Simulation summary

Within DFT-LDA, Al4TaTi [P2/m, no. 10] is found to have a shortest distance between two atoms of 2.654 Å.